Simulation summary

- an intermediate of the gas-phase ligand exchange RhCl3 + GeH4 → RhHCl2 + GeH3Cl, singlet, whose only reacting bonds are the old Rh-Cl and the new Rh-H: ωB97X-D3(BJ) d(Rh–Ge) of the additional bond between the reactants 2.52 Å, Mayer bond order (MBO) of the additional Rh–Ge bond linking the reactants 0.54, total Hirshfeld charge of the reactant 1 fragment -0.19 e